hybrid DFT (HSE06) run on Sn2Te5 (space group C2/m), (010) surface, 6.4 Å film finished: theoretical direct band gap = 0.414 eV
HSE12 run on CsRbPtC2 (cesium rubidium platinum carbide) (space group P3m1, trigonal), (11-20) surface, slab thickness = 8.2 Å finished: theoretical direct band gap = 1.639 eV
hybrid DFT (HSE06) run on MgSnF6 (space group R-3), (11-20) surface, 10.6 Å film finished: theoretical direct band gap = 7.189 eV
HSE12s run on Li3BrI2 (space group Imm2, orthorhombic), (1 0 0) surface, slab thickness = 10.9 Å finished: theoretical direct band gap = 5.479 eV
hybrid DFT (HSE06) run on CdGeBr4 (space group C2/m, monoclinic), sheet, N = 2 layers finished: theoretical direct band gap = 3.782 eV
SCAN+rVV10 run on GeO2, (001) film, ca. 10 Å thick, outermost oxygen exchanged for tellurium finished: theoretical direct band gap = 1.651 eV
HSE12 run on LuNbO4 (space group C2/m), (001) surface, 13.5 Å film finished: theoretical direct band gap = 5.717 eV
r2SCAN+rVV10 run on MgPbSe2 (magnesium lead selenide) (space group R3m, rhombohedral), (11-20) surface, slab thickness = 8.0 Å finished: theoretical direct band gap = 2.310 eV
AM05 run on GaAl2N3, (010) film, about 14 Å thick ({110} on the underlying cubic axes), with In for the outermost Al finished: theoretical direct band gap = 1.593 eV
HISS run on RbLi2F3 (rubidium lithium fluoride) (space group Immm, orthorhombic), (1 0 0) surface, slab thickness = 7.7 Å finished: theoretical direct band gap = 8.551 eV
hybrid DFT (HSE06) run on Ge3Si2C (space group P3m1, trigonal), (11-20) surface, slab thickness = 3.7 Å finished: theoretical direct band gap = 1.235 eV
hybrid DFT (HSE06) run on Rb2CdCl2Br2 (space group I4/mmm), (100) surface, 10.4 Å film finished: theoretical direct band gap = 4.293 eV
DFT (LDA) run on W2MoSiC4 (space group P3m1, trigonal), (11-20) surface, slab thickness = 4.7 Å (remark: doubtful: the gap is so narrow that the bands may be crossed or inverted) finished: theoretical direct band gap = 0.108 eV
HSE06+D3 run on InSb5Te9 (space group Cm, monoclinic), sheet, thickness 1 layer finished: theoretical direct band gap = 1.067 eV
PBEsol+SOC run on VFe4AlSi2 (vanadium iron aluminum silicide) (space group R-3m, rhombohedral) finished: theoretical direct band gap = 0.326 eV
HSE12s run on GeI2 (space group P-3m1, trigonal), sheet, thickness 1 layer finished: theoretical direct band gap = 3.184 eV
HSE12 run on MgGa2GeN4 (space group I-42m, tetragonal), (1 0 0) surface, slab thickness = 11.4 Å finished: theoretical direct band gap = 1.326 eV
hybrid DFT (HSE06) run on RbBrF2 (space group R-3m, rhombohedral), (11-20) surface, slab thickness = 4.6 Å finished: theoretical direct band gap = 5.186 eV
hybrid DFT (HSE06) run on Na2ThP2 (space group P-3m1), (11-20) surface, 10.9 Å film finished: theoretical direct band gap = 1.737 eV
r2SCAN+rVV10 run on orthorhombic perovskite BiInO3 (space group Pna2_1, orthorhombic) finished: theoretical direct band gap = 3.519 eV
DFT-PBEsol run on Al4PAs3 (space group P3m1, trigonal), (11-20) surface, slab thickness = 6.0 Å finished: theoretical direct band gap = 1.027 eV
MS2 run on Cd4HgS5 (cadmium mercury sulfide) (space group Imm2, orthorhombic) finished: theoretical direct band gap = 0.985 eV
HSE06+D3 run on ZrTeS4 (space group P2/m, monoclinic), sheet, thickness 1 layer finished: theoretical direct band gap = 1.836 eV
DFT (LDA) run on MgZn2S2Se (space group Imm2, orthorhombic), (1 0 0) surface, slab thickness = 11.7 Å finished: theoretical direct band gap = 2.137 eV
WC run on MgPb2S2Se (space group P3m1, trigonal) finished: theoretical direct band gap = 0.710 eV
hybrid DFT (HSE06) run on Hf3NiGe2 (hafnium nickel germanide) (space group Pnma, orthorhombic), (1 0 0) surface, slab thickness = 5.3 Å (remark: doubtful) finished: theoretical direct band gap = 0.382 eV
hybrid DFT (HSE06) run on InAl4As3Sb2 (space group Imm2, orthorhombic), (0 1 0) surface, slab thickness = 8.4 Å finished: theoretical direct band gap = 1.801 eV
rVV10 run on TiSnS3Se (space group Pm, monoclinic), sheet, N = 2 layers finished: theoretical direct band gap = 0.501 eV
HISS run on BaCu2Sb2Se6 (space group P-1, triclinic), (0 1 0) surface, slab thickness = 20.4 Å finished: theoretical direct band gap = 1.653 eV
vdW-DF3-opt2 run on Sc4GeO8 (space group C2/m, monoclinic), (1 0 0) surface, slab thickness = 10.1 Å finished: theoretical direct band gap = 3.997 eV
DFT (r2SCAN) run on CsAuC2 (space group P4/mmm) finished: theoretical direct band gap = 2.067 eV
DFT-PBEsol run on K4InBr5 (space group I4/m), (001) surface, 9.8 Å film finished: theoretical direct band gap = 3.113 eV